DFT results

With r2SCAN meta-GGA, we obtain for Ba₂CaNbO₆ (space group #12) an average volume per atom of 15.4 Å³/atom.